Computed values

[HSE06] Ag8AuPt2 in C2/m, #12 (remark: doubtful: it includes the strain energy of another functional's geometry): heat of formation = -0.02 eV/atom